Simulation summary

Calculations on C₂H₄ on am-SiO₂ with a surface OH concentration of 4.1×10¹⁴ cm⁻² (coverage 0.69 per nm², reacted: 1 of its C on 1 Si, 1 of its C on 1 O, inserted into a surface bond, and in the surface 1 Si-O bond opened) with r²SCAN+rVV10 (remark: this method missed its lab check; one small patch, and a learned potential made the glass; the surface is metastable, as it has a lower form; other products may be lower) yield a ΔE_ads, reactive, from the gas phase (exothermic < 0) of -0.50 eV.
With r²SCAN-D4/SMD//B3LYP-D4, we obtain for Ge-S bond breaking by H2O in the water-solvated GeH₂(OH)-SGeH₃ cluster model of GeS₂ (direct reaction in pure water with no adduct, 3 more waters included explicitly, alternative to the lowest route found) (remark: this method missed its lab check) a maximum Gibbs energy rise from the reactants or any minimum to a later transition state at 25 °C of 90.7 kJ/mol.
With r²SCAN+rVV10, we obtain for tetragonal (P42/nmc) Hf₀.₅Zr₀.₅O₂:Ni with Ni at a cation-site fraction of 6.25% and compensating V_O at an O-site fraction of 3.12% (0 GPa, Hf₁₅Zr₁₅Ni₂O₆₂ quasirandom supercell, single configuration) (remark: the tetragonal cell is distorted, and is tetragonal only on average) an ECN(O) of 3.4 and a mean bond distance of O to its bonded neighbours of 2.135 angstrom.
With RPBE on rescaled rev-vdW-DF2 geometries, we obtain for the Co/Si-terminated CoSi(100) slab with F substituted for one of its top-layer Si atoms (fluorine relaxes away from the ideal site) (remark: the same calculation in rev-vdW-DF2 missed its lab check on pure metals; the clean slab may be magnetic) a F_Si defect formation energy with chemical potentials fixed by gas-phase HF minus ½ H₂ for F and the elemental solid for Si of 1.68 eV.